First-principles data

crystal; case; functional; remark; quadrupole coupling eQVzz/h of ⁷⁵As [MHz]; net spin on the atom (in its Voronoi cell) [electrons]
cubic GaAs; Zn_Ga–V_As, charge +1, spin 1/2, about Cs symmetry, nucleus: As with 4 Ga at 2.45 to 2.47 Å, 2.46 Å from the atom with the most spin, mean of 2 alike; DD-PBE0 on HSE06 geometries; this charge is never the stable one; 30.1; 0.038